LDA gives WMoO6 in Amm2, No. 38 (uniaxially strained by -1.5% along [010]) a volume of 13.6 Å³/atom.